1. CuAu-I Ga0.5Al0.5As, substitutional Ni impurity at the Al site, ordered alloy: r2SCAN with HSE06 band edges (remark: this method missed its lab check) highest stable charge 0.00 e